tetragonal RbKNb2O6 in I4mm; LDA (remark: doubtful: it includes the strain energy of another functional's geometry); mixing enthalpy with respect to P4mm KNbO3 and P4mm RbNbO3 -12.47 meV atom⁻¹